CCHCH₂CCCHCHC* → CCH₂CHC* + CCHCHC* on CN-precovered Ru(0001) (2.0 CN/nm²), in-plane cell area 1.02 nm² | RPBE//rev-vdW-DF2 (remark: close to its periodic image, so may depend on the cell's size) | barrier height from the adsorbed reactant to the transition state: 0.89 eV | reverse activation energy relative to the separately adsorbed products: 1.40 eV | coverage-induced shift of the transition-state energy from its clean-surface value, both relative to the gas phase: 0.20 eV
gaseous InBr3(NCMe), name: (acetonitrile)tribromoindium | ωB97M-V//ωB97X-D3(BJ) (remark: not checked against measurements) | vertical ionization energy: 9.92 eV | adiabatic ionization energy (AIE): 9.14 eV | vertical electron affinity: 0.08 eV | adiabatic electron affinity (anion is a weakly bound complex of fragments): 2.05 eV | vertical detachment energy of the anion (weakly bound fragments): 3.84 eV
gas-phase reaction RhCl2 → RhCl + Cl | ωB97M-V//PBE0-D3(BJ) (remark: not checked against measurements; unsure, as CCSD(T) disagrees; spin-orbit coupling is treated only roughly) | bond strength as the dissociation enthalpy at T = 298 K: 301.6 kJ/mol | Gibbs free energy of reaction at 298 K and 1 bar: 265 kJ/mol | Gibbs free energy of reaction at 500 K and 1 bar: 239 kJ/mol | Gibbs free energy of reaction at 700 K and 1 bar: 212 kJ/mol
β-Si₃N₄(0001) terminated with 6.0 NH₂/nm² and 6.0 NH/nm², etch step (*N)2(*NH)Si(NH2) + HBr(g) → (*N)2(*NH)SiBr + NH3(g) (HBr replacing NH2), surface area of 1.50 nm² per cell | r²SCAN+rVV10 (remark: this method missed its lab check on barriers; a higher saddle may lie on the way; the saddle covers only a later part of the step) | E_a from the initial state of the path: 1.90 eV | transition state energy with respect to the separated reactants: 0.71 eV
alpha-Al₂O₃, interstitial argon atom (Arᵢ) | DFT-r2SCAN (remark: the guest may have taken a host atom's site) | minimum Ar–Al interatomic distance in charge state +2: 2.19 Å
substitutional W on the S site in freestanding 2H-MoS₂ monolayer | DFT-HSE06 (remark: a lower bound, as the guest's own compounds aren't counted; not checked against measurements) | E_form of the neutral defect, Mo-rich, W reference: bcc bulk: 4.98 eV | E_form of the neutral defect, S-rich, W reference: bcc bulk: 6.44 eV
HBr adsorbed on N-terminated ε-TaN(10-11) | optB88-vdW//rev-vdW-DF2 (remark: the same calculation in rev-vdW-DF2 missed its lab check on binding energies) | harmonic ΔG_ads at 200 °C, 10 Pa: 0.18 eV | harmonic ΔG_ads at 300 °C, 10 Pa: 0.40 eV | harmonic ΔG_ads at 400 °C, 10 Pa: 0.61 eV
Be₃Nb (R3̄m, #166), r2SCAN lattice parameters and atomic positions | HSE06 + Boltzmann transport with a constant mean free path (remark: the same calculation in r2SCAN missed its lab check) | ordinary R_H at 295 K (H ∥ a, low-field limit, negative if electron-like): -3.28 ×10⁻¹⁰ m³/C | ordinary Hall coefficient R_0 in the low-field limit (T = 295 K, H ∥ c, negative for electrons): -3.25 ×10⁻¹⁰ m³/C | ordinary ⟨R_H⟩ (295 K, B → 0, orientation average): -3.27 ×10⁻¹⁰ m³/C
NH₂ on clean Si₀.₅Ge₀.₅(100)-p(2×2) with buckled dimers, molecular adsorption, coverage 0.82 nm⁻² | rev-vdW-DF2//r²SCAN+rVV10 (remark: the same calculation in r2SCAN+rVV10 missed its lab check; one random arrangement of the alloy) | E_ads (negative for stable adsorption): -3.43 eV
AlN(0001), with NH2 on three in four of the top Al atoms and NH3 on the rest, reaction N-H* + MoO2Br2 → N-MoOBr2(OH)*, 1.00 nm² cell | ωB97M-V//r²SCAN+rVV10 (remark: r2SCAN+rVV10 missed its lab check on barriers; a lower path may exist; a proton moves first, over the path's highest saddle; other bonds change too; the polar slab has an unscreened field) | transition-state energy (relative to the separated reactants, after a proton's move): -0.49 eV
gas-phase ion-pair formation e⁻ + Mg(EtCp) → Mg⁺ + EtCp⁻ + e⁻ | PBE0-D3(BJ)//ωB97X-D3(BJ) (remark: not checked against measurements) | thermochemical threshold at 0 K: 7.83 eV
amorphous In-Ga oxide (In:Ga = 1:1), Ga atom (bonded to 5 O; 3.93 Å from the defect) at interstitial H (charge -1; as a hydroxyl; nearest metals Ga at 2.4 Å, In at 2.6 Å, In at 2.7 Å, Ga at 2.8 Å and Ga at 2.9 Å) | LAK on r²SCAN geometries (remark: such values missed their lab check; a learned potential made the glass; the structure isn't a minimum in HSE06; metals trap two of the electrons, and in HSE06 such forms are almost never as stable as charge +1; includes a lasting rearrangement of the glass) | gallium-71 quadrupolar coupling C_Q: -11.4 MHz
wurtzite AlN with Be on 4.17% of the cation sites and O on 4.17% of the anion sites, zero stress, one Al₄₆Be₂N₄₆O₂ special quasirandom structure (SQS) | DFT-HSE06 (remark: the same calculation in r2SCAN+rVV10 missed its lab check) | piezoelectric coupling coefficient k_t^2: 7.4 %
substrate-free TiO₂ film (tetragonal rutile, P42/mnm) with (100) orientation and 6 layers of cations, 2 by 2 cell, top and bottom faces each with 3 × (O removed, NH put in its place) per 54 Å² cell | PBEsol on r²SCAN+rVV10 geometries (remark: not checked against measurements; sensitive to the arrangement of H) | absolute electrostatic potential energy difference between the vacuum regions on either side of the slab: 0.03 eV
abstraction reaction InF₃ + SiCl₃ → InF₂ + SiCl₃F in the gas phase | ωB97M-V//ωB97X-D3(BJ) | enthalpy of reaction at 298 K: -223.8 kJ/mol | Gibbs free energy change for the reaction at 100 °C and 1 bar: -221.6 kJ/mol | Gibbs free energy change for the reaction at 200 °C and 1 bar: -221.1 kJ/mol | Gibbs free energy change for the reaction at 300 °C and 1 bar: -220.6 kJ/mol | Gibbs free energy change for the reaction at 400 °C and 1 bar: -220.1 kJ/mol
*BHOH → *BOH + *H over Mo(110) | harmonic transition-state theory on optB88-vdW//rev-vdW-DF2 (remark: the same calculation in rev-vdW-DF2 missed its lab check on barriers) | log10(k_f/s⁻¹) at 200 °C: 12.2 | log10(k_f/s⁻¹) at 300 °C: 12.4 | log10(k_f/s⁻¹) at 400 °C: 12.5 | log₁₀(k_−1/s⁻¹), reverse step, per site with θ = 1 for each reacting adsorbate, T = 300 °C: 10.1
tetragonal rutile VO₂ | optB88-vdW//rev-vdW-DF2 (remark: has imaginary modes; open d shells are described poorly without a U; only collinear orders in a small cell were searched) | total magnetic moment per formula unit: 1 μB | maximum on-site magnetic moment: 1.00 μB
[Ni(NH₃)₃(H₂O)₃]²⁺(aq), geometry: octahedral, multiplicity: 3 | B3LYP-D4/C-PCM with no outer waters | d(Ni–NH3): 2.091 Å | Ni–O(water) bond distance: 2.163 Å
Ni-terminated δ-Ni₂Si(100) with Ta substituted for one Ni atom 3.8 Å below the surface, lattice constants ordered b < a < c | rev-vdW-DF2 (remark: this method missed its lab check on pure metals; the clean slab may be magnetic; a whole plane shifted sideways, so it may depend on the slab's size) | Ta-for-Ni substitutional energy E_subst (reference states: pure solid Ta, pure ferromagnetic solid Ni): 1.40 eV
C on O's site with added F near the interface of amorphous SiO2 on amorphous InGaZnO4 (model 2), 6.6 Å into the amorphous InGaZnO4 from interface 1 | HISS (remark: one site in one model; shallow levels aren't counted; includes a wider rearrangement of the stack) | stable charge state across the a-InGaZnO₄ band gap: 3 e
gas-phase reaction SiMe3(SiMe3) → SiMe3 + SiMe3 | a collision-limit estimate on PBE0-D3(BJ) (remark: not checked against measurements) | upper bound on log10(k∞/s⁻¹) at 200 °C: -15.7 | upper bound on log10(k∞/s⁻¹) at 300 °C: -9.6 | upper bound on log10(k∞/s⁻¹) at 400 °C: -5.3
V_O defect in amorphous In-Ga-Zn oxide, In/Ga/Zn = 5/1/6, structure 2, 162 atoms per cell | DD-PBE0 + transition-state theory with r²SCAN prefactors (remark: a learned potential made the glass; not checked against measurements; corrected for the glass's own relaxation) | log₁₀ D_q (cm² s⁻¹), q = +2, at 100 °C: -20.9 | log₁₀ D_q (cm² s⁻¹), q = +2, at 200 °C: -16.5 | log₁₀ D_q (cm² s⁻¹), q = +2, at 300 °C: -13.6 | log₁₀ D_q (cm² s⁻¹), q = +2, at 400 °C: -11.6
self-trapped holes (a peroxide at charge +2) in amorphous In-Ga-Zn oxide (In:Ga:Zn = 1:3:6), on atoms within a few Å of an O site at the top of the valence band, originally bonded to Zn at 1.87 Å, Zn at 1.91 Å, Zn at 1.92 Å | HSE06 (relaxed in HSE06) (remark: a learned potential made the glass; not checked against measurements, and a related check on crystals missed; one site in one model) | U_eff: 0.35 eV
cubic Laves phase Al2Lu (Fd-3m) | r²SCAN+SOC + Boltzmann transport (remark: the same calculation in r2SCAN missed its lab check) | electron-phonon resistivity ρ_e-ph at T = 295 K: 20.9 μΩ-cm | electron-phonon resistivity ρ_e-ph at T = 373 K: 26.9 μΩ-cm | electron-phonon resistivity ρ_e-ph at T = 673 K: 47.8 μΩ-cm